Computed values

At the r2SCAN + T-matrix and Boltzmann transport level, W on C's site in 3C-SiC (F-43m) (charge +2, W relaxed off the site, no free-carrier scattering) (remark: this method missed its lab check on dopants that give free carriers; the defect's scattering is probably a little low; may not be converged in the phonon mesh) shows a threshold defect concentration (lowering the lattice thermal conductivity at 300 K by 10%) of 1.1e+18 cm⁻³ and a threshold defect concentration (lowering the lattice thermal conductivity at 300 K by 50%) of 2.3e+19 cm⁻³.